Computed values

Q: What does LDA give for a freestanding sheet of SnSb2Te4?
A: The electron affinity is 4.5 eV.

Q: What does PBEsol give for a sheet of BiSbTe3 (+1.6% biaxial strain in its plane)?
A: The electron affinity is 4.6 eV.

Q: What does PBE give for a freestanding sheet of Sb2S3 (antimony(III) sulfide) (uniaxial strain of +1.6% parallel to the shortest primitive vector)?
A: The electron affinity is 5.3 eV.

Q: What does PBEsol give for a freestanding sheet of Bi4S3Te3 (remark: doubtful)?
A: The electron affinity is 4.4 eV.

Q: What does PBE give for a freestanding sheet of Ge2PtS3Se3 (strained +1% along both in-plane axes) (remark: doubtful)?
A: The electron affinity is 5.0 eV.

Task: estimate the PBE result for a freestanding sheet of Sb2STe2 (remark: doubtful).
Answer: electron affinity 4.7 eV

Task: estimate the PBEsol result for a sheet of GeSb2Te4 (remark: doubtful).
Answer: electron affinity 4.2 eV

Q: What does PBE+D3 give for a sheet of TeI (-0.75% biaxial strain in its plane)?
A: The electron affinity is 4.3 eV.

Q: What does PBE give for a freestanding sheet of PtO2 (platinic oxide)?
A: The electron affinity is 5.3 eV.

Q: What does HSE06@PBE give for a freestanding sheet of MoTe4Br (+2% in-plane uniaxial strain perpendicular to the shortest lattice vector)?
A: The electron affinity is 3.7 eV.

Q: What does PBE0@PBE give for a freestanding sheet of SnGeTe2 (remark: doubtful)?
A: The electron affinity is 2.8 eV.

Task: estimate the PBE result for a freestanding sheet of GeSb2STe3 (remark: doubtful).
Answer: electron affinity 4.5 eV

Task: estimate the LDA result for a freestanding sheet of ZrNCl (zirconium chloronitride) (-1.5% in-plane uniaxial strain perpendicular to the shortest lattice vector).
Answer: electron affinity 5.0 eV

Task: estimate the PBEsol result for a sheet of In2SeS (-2% biaxial strain in its plane) (remark: doubtful).
Answer: electron affinity 4.6 eV

Q: What does PBEsol give for a freestanding sheet of ZrSSe (remark: doubtful)?
A: The electron affinity is 5.2 eV.

Q: What does HSE03 give for a freestanding sheet of SnSe (tin(II) selenide) (fixed GeSe cell)?
A: The electron affinity is 3.0 eV.